{"formula": "rhombohedral Al3NO3", "sg": "R-3m, no. 166", "xc": "HSE06@PBE", "calculated widest gap near the Fermi level [eV]": 5.606, "calculated gap between filled and empty levels [eV]": 5.606}
{"formula": "rhombohedral La2PbSnO6", "sg": "R-3, no. 148", "xc": "HSE06@PBE", "calculated widest gap near the Fermi level [eV]": 3.732, "calculated gap between filled and empty levels [eV]": 3.732}
{"formula": "trigonal ordered InSe0.5S0.5", "sg": "P-3m1, no. 164", "case": "atomically thin sheet, thickness of 3 layers", "xc": "PBE+D3", "remark": "doubtful", "electron affinity [eV]": 4.8}
{"formula": "orthorhombic Cd2Ag2AsPO8", "sg": "Amm2, no. 38", "xc": "RPBE", "hole mass (harmonic mean over directions) [m_e]": 1.986}
{"formula": "monoclinic Na3Ag2Cl5", "sg": "C2/m, no. 12", "xc": "PBE", "lattice constant a [Å]": 13.13, "lattice constant b [Å]": 4.027, "lattice constant c [Å]": 9.791, "density [g/cm³]": 3.400, "mean distance to the nearest neighbour [Å]": 2.815, "β of the conventional cell [°]": 119.3}
{"formula": "tetragonal MgPbO2", "sg": "P4mm, no. 99", "case": "neutral oxygen vacancy, supercell of 32 atoms", "xc": "PBE+D3(BJ)", "mean outward shift of the defect site's first shell of neighbours [Å]": 0.178, "largest shift of a host atom [Å]": 0.178}
{"formula": "rhombohedral ScNbC2", "sg": "R-3m, no. 166", "xc": "PBE", "elastic constant C13 [GPa]": 120.3, "elastic constant C33 [GPa]": 417.8, "elastic constant C44 [GPa]": 166.5}
{"formula": "Au2BrCl", "sg": "I-4m2", "xc": "LDA", "volume [Å³/atom]": 24}